Simulation summary

When the reaction RhO(hfac)* → Rh(hfac)* + O* on Rh(100) (hfac: hexafluoroacetylacetonate) is calculated with rev-vdW-DF2 (remark: this method puts whole depositions too far uphill; a bond is so stretched that an adsorbate may be little more than its pieces), the reaction energy E_rxn, non-interacting separate adsorbates is 0.17 eV.